DFT results

tetragonal Pd3Sn (100) surface [I4/mmm, No. 139], 4.1 Å thick film by DFT-PBEsol → density of states N(E) averaged over approximately EF ± 0.2 eV 0.609 states/eV per atom
rhombohedral SrMgAuAg [R3m, No. 160] by r2SCAN+SOC → density of states N(E) averaged over approximately EF ± 0.2 eV 0.437 states/eV per atom, average electron speed at the Fermi level 7.363 10⁵ m/s
trigonal Ir2In3 [P-3m1, No. 164] by DFT-HSE06 → density of states N(E) averaged over approximately EF ± 0.2 eV 0.505 states/eV per atom
ZrTa5Ru6 [P2/m], (001) surface, 6.8 Å film by r2SCAN+SOC → density of states N(E) averaged over approximately EF ± 0.2 eV 0.563 states/eV per atom
tetragonal ZrNbO4 (110) surface [I4_1md, No. 109], 7.2 Å thick film by DFT-PBEsol → density of states N(E) averaged over approximately EF ± 0.2 eV 0.287 states/eV per atom
tetragonal Y4Au5In (110) surface [P4/mmm, No. 123], 7.5 Å thick film by DFT-r2SCAN (remark: doubtful) → density of states N(E) averaged over approximately EF ± 0.2 eV 0.631 states/eV per atom
Nb2WMo, (110) film, about 9 Å thick by DFT (LDA) → density of states N(E) averaged over approximately EF ± 0.2 eV 0.909 states/eV per atom
Ca2Mg2Cu, (11-20)-oriented film, thickness: approx. 8 Å, indexing: ordered cell, substitution: Ba for outermost Ca by MS-PBEl (remark: doubtful) → density of states N(E) averaged over approximately EF ± 0.2 eV 0.790 states/eV per atom
tetragonal FeCu8 [I4/mmm, No. 139] by optB88-vdW (remark: not the ground state) → density of states N(E) averaged over approximately EF ± 0.2 eV 0.640 states/eV per atom, spin polarization ratio near the Fermi energy -56.42 %, largest atomic spin magnetic moment 2.641 Bohr magnetons
tetragonal La4AgIn (110) surface [P4/mmm, No. 123], 8.3 Å thick film by DFT-PBEsol → density of states N(E) averaged over approximately EF ± 0.2 eV 1.465 states/eV per atom
hexagonal BaPtZn (11-20) surface [P-6m2, No. 187], 8.8 Å thick film by r2SCAN+SOC (remark: doubtful) → density of states N(E) averaged over approximately EF ± 0.2 eV 0.425 states/eV per atom
monoclinic ZrTi2Nb6 (010) surface [C2/m, No. 12], 9.2 Å thick film by HSE12s → density of states N(E) averaged over approximately EF ± 0.2 eV 1.129 states/eV per atom